ordered PbZr₀.₅Ti₀.₅O₃ in #99, -3% biaxial strain in the (001) plane by AM05 => directional harmonic mean hole mass ⟨1/mh*⟩⁻¹ 0.500 m₀
Cd5S4Se in R3m, at 6 GPa by GGA-PBE => directional harmonic mean hole mass ⟨1/mh*⟩⁻¹ 0.334 m₀
ordered In₀.₇₅Al₀.₂₅P₀.₇₅As₀.₂₅ in #156, +0.75% uniaxial strain along [0001] by DFT-LDA => directional harmonic mean hole mass ⟨1/mh*⟩⁻¹ 0.108 m₀
ordered In₀.₂₅Sc₀.₂₅Al₀.₅N in #156, +1% biaxial strain in the (10-10) plane by GGA-PBE => directional harmonic mean hole mass ⟨1/mh*⟩⁻¹ 0.804 m₀, strain-induced change in total energy 2.123 meV per atom, average in-plane stress (tensile positive) 2.737 GPa
ZnHgS2 in P-4m2, on the lattice of CdHgS2 by PBE+D4 (remark: doubtful: the gap is so narrow that the bands may be inverted) => directional harmonic mean hole mass ⟨1/mh*⟩⁻¹ 0.097 m₀
Cd2SnGeO6 in R3, +1% biaxial strain in the (0001) plane by GGA-PBE => directional harmonic mean hole mass ⟨1/mh*⟩⁻¹ 2.204 m₀, strain-induced change in total energy 2.264 meV per atom, average in-plane stress (tensile positive) 3.225 GPa
Ge₂SiN₄ in #160, +3% biaxial strain in the (11-20) plane by GGA-PBEsol (remark: doubtful) => directional harmonic mean hole mass ⟨1/mh*⟩⁻¹ 0.718 m₀
ordered Na₀.₅Li₀.₅BaP in #189 by GGA-PBEsol => directional harmonic mean hole mass ⟨1/mh*⟩⁻¹ 0.297 m₀
Na3LiI4 in P-43m by MS2 => directional harmonic mean hole mass ⟨1/mh*⟩⁻¹ 1.425 m₀
CsO in #71, +3% uniaxial strain along [001], other dimensions held by GLLB-SC => directional harmonic mean hole mass ⟨1/mh*⟩⁻¹ 2.223 m₀
ordered W₀.₅Mo₀.₅S₀.₂₅Se₁.₇₅ in #156, -0.8% biaxial strain in the (0001) plane by PBE+D3(BJ) => directional harmonic mean hole mass ⟨1/mh*⟩⁻¹ 1.169 m₀, strain-induced change in total energy 1.963 meV per atom, average in-plane stress (tensile positive) -1.929 GPa
ordered In₀.₄Sc₀.₂Al₀.₄N in #160 by rVV10 => directional harmonic mean hole mass ⟨1/mh*⟩⁻¹ 0.621 m₀